DFT results

According to HSE06 hybrid DFT, the (10-11) surface of Pt3Zn2 (R-3m) (9.7 Å thin film) (remark: doubtful: it includes the strain energy of another functional's geometry) has a surface energy of 1.70 J/m2.

At the MACE-MPA-0+D3(BJ) (machine-learned potential) level, Li2Ga2SeTe3 (C2) shows a formation energy of -0.67 eV/atom.

At the r2SCAN meta-GGA level, Sb substituting for Nb in WC-type NbN (P-6m2) (1 in 18) shows a substitution energy of 5.78 eV.

At the r2SCAN meta-GGA level, a (110) thin film of PtGe2 (thickness ≈ 11 Å, Pd substituted for the outermost Pt) shows a density of states within about 0.2 eV of the Fermi level of 0.302 states/eV per atom.

According to PET-MAD-S 1.6 (machine-learned potential), a neutral Ag-on-Pd antisite in Pd2AgZn (P4/mmm) (32-atom cell, from the pure elements) has a formation energy of 0.60 eV.

According to sX-LDA, Cd2HgSe2Te (Cm) has a computed widest gap near the Fermi level of 0.547 eV and a computed gap between filled and empty levels of 0.547 eV.

At the HSE06 hybrid DFT level, iron replacing palladium (next to 4 Mn and 8 Pt) in MnPt4Pd3 (C2/m) (1-in-12 replacement) (remark: doubtful: it includes the strain energy of another functional's geometry) shows a substitution energy of -0.72 eV.

According to DFT (PBEsol), Pb substituting for In in LiInSi2O6 (C2/c) (1 in 4) has a substitution energy of 2.62 eV.

According to PET-MAD-S 1.6 (machine-learned potential), the (100) surface of TiRuSi (Pnma) (12.1 Å thin film) has a surface energy of 2.68 J/m2.

According to r2SCAN meta-GGA, the (001) surface of Si3C (Cmcm) (5.0 Å film) has a density of states within about 0.2 eV of the Fermi level of 0.335 states/eV per atom.

According to r2SCAN meta-GGA, the (101) surface of NbRu5Si4 (P4/mmm) (8.6 Å film) (remark: doubtful) has a density of states within about 0.2 eV of the Fermi level of 0.465 states/eV per atom.

At the BEEF-vdW level, the (100) surface of Fe2Ir (C2/m) (8.3 Å thin film) shows a density of states within about 0.2 eV of the Fermi level of 1.204 states/eV per atom, a spin polarisation near the Fermi level of -5.46 % and a largest spin moment on one atom of 2.945 μB.

At the r²SCAN+D3(BJ) level, a two-dimensional (2D) nanosheet of Hf3Pt2Se10 (C2/m) (layer count 2) shows a computed band gap of 0.82 eV.

At the r2SCAN meta-GGA level, Sc4Sb2PS (Cmmm) shows a formation energy of -1.43 eV/atom.

At the PET-OMAD-S (machine-learned potential) level, CuGe2P3 (Cc) (remark: without LO-TO splitting) shows a highest zone-center phonon frequency of 383 cm-1.

At the GAM level, Ca6SO2Cl6 (P-31m) (remark: doubtful: it includes the strain energy of another functional's geometry) shows a formation energy of -2.19 eV/atom.

According to optPBE-vdW, Rh2Pd7 (P-31m) has a density of states within about 0.2 eV of the Fermi level of 2.065 states/eV per atom.

According to RPA@r²SCAN, Ga3BN4 (P-43m) has an energy of mixing from GaN and BN in the F-43m structure of 213.3 meV/atom.

At the optB88-vdW level, the (101) surface of V5Ir4Pt (P4/mmm) (10.7 Å thin film) shows a work function of 4.53 eV.

At the r2SCAN meta-GGA level, Fe2Rh3Au3Al4 (I4/mmm) shows a net magnetic moment of 0.57 μB/atom.

At the MACE-MPA-0 (machine-learned potential) level, V3Cr2Al2 (R-3m) shows a bulk modulus of 148 GPa.

At the r²SCAN+D3(BJ)-ATM level, lithium replacing zinc in CaAu2AgZn2 (P-3m1) (1-in-12 replacement) shows a substitution energy of -0.26 eV.

According to HSE06 hybrid DFT, a neutral interstitial oxygen atom in MnFe6Ge (P-6m2) (24 atoms/cell) has a density of states within about 0.4 eV of the Fermi level of 0.350 states/eV per atom, a spin polarisation near the Fermi level of -37.49 %, a net spin moment of the cell of 63.92 μB and a largest spin moment on one atom of 3.873 μB.

According to rev-vdW-DF2, Hf4CuGa (P4/mcc) has a density of states within about 0.4 eV of the Fermi level of 1.096 states/eV per atom.